DFT results

Compound; Space group; System; Method; Remark; Result
baddeleyite-type HfO₂; -; S_O-La_Hf associate, +1 charge state, on the oxygen site with 3 hafnium neighbors between 2.04 and 2.14 Å; r2SCAN; such values missed their lab check; "initial-state O 1s binding-energy shift from the perfect crystal (one atom 3.2 Å from the defect's centre) 0.37 eV; initial-state O 1s binding-energy shift from the perfect crystal (one atom 3.3 Å from the defect's centre) 0.19 eV; initial-state O 1s binding-energy shift from the perfect crystal (one atom 3.8 Å from the defect's centre) 0.40 eV; initial-state O 1s binding-energy shift from the perfect crystal (one atom 3.9 Å from the defect's centre, the lower in value of 2 sorts there) -0.10 eV; initial-state O 1s binding-energy shift from the perfect crystal (one atom 3.9 Å from the defect's centre, the higher in value of 2 sorts there) 0.01 eV; initial-state O 1s binding-energy shift from the perfect crystal (one atom 4.1 Å from the defect's centre) 0.23 eV"
ordered Hf₀.₅Zr₀.₅O₂; Pc; Hᵢ-Sc_Hf associate, 0 charge state, polar o-phase, Hf and Zr ordered on alternate (001) planes; r2SCAN; such values missed their lab check; "initial-state O 1s binding-energy shift from the perfect crystal (one atom 3.1 Å from the defect's centre) -0.06 eV; initial-state O 1s binding-energy shift from the perfect crystal (one atom 3.2 Å from the defect's centre) 0.00 eV; initial-state O 1s binding-energy shift from the perfect crystal (mean over 2 atoms 3.6 Å from the defect's centre) 0.03 eV; initial-state O 1s binding-energy shift from the perfect crystal (one atom 4.7 Å from the defect's centre) 0.14 eV; initial-state O 1s binding-energy shift from the perfect crystal (one atom 5.0 Å from the defect's centre) 0.11 eV"